compound; space group; method; remark; net spin moment [μB per atom]
molybdenum hemicarbide; Pbcn; DFT-r2SCAN; -; 0.00
Hg2S2O6; R-3; DFT-r2SCAN; -; 0.00
ScW2; Fd-3m; DFT-PBE; -; 0.00
La2SnTe3; Pccm; HSEsol; -; 0.00
GdW2N4; Pc; DFT-r2SCAN; -; 0.00
CuNi4O8; R-3m; r²SCAN+U; -; 0.08
lutetium orthoniobate; Cmcm; DFT-PBE; -; 0.00
K3Ta2W2O12; P4/mmm; DFT-r2SCAN; -; 0.00
Pd4Se; P-421c; DFT-r2SCAN; -; 0.00
Cs2Ag2SnTe4; Ibam; r²SCAN+rVV10; -; 0.00
GaAlTe3; C2/m; r²SCAN+rVV10; -; 0.00
Rb8O3; Pm-3m; r²SCAN+rVV10; -; 0.00
Cs2AgNbSe4; Fddd; DFT-HSE06; -; 0.00
CaLuAlO4; I4mm; DFT-r2SCAN; -; 0.00
ZrCo3Ni2; P6/mmm; DFT-PBE; -; 0.72
NiAuO2; P63/mmc; DFT-r2SCAN; -; 0.25
K3FeO2(O2); C2/c; r²SCAN+U; -; 0.00
Zr2Co11; R-3m; DFT-PBE; -; 1.12
MgThF6; R-3; DFT-r2SCAN; -; 0.00
K3As7; P1; r²SCAN+rVV10; -; 0.00
ErSF; P4/nmm; DFT-r2SCAN; 4f moments left out; 0.00
NaPrPtSn; F-43m; DFT-r2SCAN; 4f moments left out; 0.00
LiTl3Cl4; I-43m; r²SCAN+rVV10; -; 0.00
Ba4NI4F; Pnnm; r²SCAN+rVV10; -; 0.00